Computed values

We ran r2SCAN+rVV10 on IrSi<sub>2</sub> [#225] and found that its formation energy is -0.52 eV per atom.
We ran r2SCAN+rVV10 on CsW2(NO2)F14 [P-1] and found that its formation energy is -2.50 eV per atom.
We ran r²SCAN on TbCuGeH<sub>2</sub> [#194] and found that its formation energy is -0.51 eV per atom.
We ran r2SCAN+D4 on SiAs<sub>2</sub>Te<sub>4</sub> [#166] and found that its formation energy is 0.08 eV per atom.
We ran r2SCAN+rVV10 on Cu<sub>3</sub>Ge<sub>5</sub>P<sub>6</sub> [#217] and found that its formation energy is -0.04 eV per atom.
When Cd<sub>2</sub>ZnGa<sub>3</sub>As<sub>3</sub>S<sub>3</sub> [#25] is calculated with HSE06, the formation energy is -0.62 eV per atom.
When Li<sub>2</sub>PtAl [#216] is calculated with r²SCAN, the formation energy is -0.73 eV per atom.
We ran r²SCAN on MgB<sub>2</sub>C [#38] and found that its formation energy is -0.07 eV per atom.